Computed values

monoclinic PaTh<sub>6</sub>La<sub>2</sub>S<sub>10</sub> in C2/m
functional: DFT (r2SCAN)
calculated density: 7.87 g cm⁻³
signed distance to the hull of all other phases (positive above): 45 meV atom⁻¹
cohesive energy: 6.28 eV atom⁻¹
Fermi-level density of states: 0.62 per eV per atom